Calculated properties

## a-In-Ga-O (cation ratio In:Ga = 1:1), O atom (bonded to 3 In and 1 Ga; to 2 In and 1 Ga without the defect; 3.55 Å from the defect) at interstitial H (charge +1; as a hydroxyl; nearest metals In at 2.7 Å, Ga at 2.7 Å, In at 2.7 Å, Ga at 2.8 Å and In at 2.9 Å)
r2SCAN results
remark: such values missed their lab check; a learned potential made the glass; includes a lasting rearrangement of the glass
quadrupole coupling C_Q of ¹⁷O: -2.27 MHz
field-gradient asymmetry η: 0.74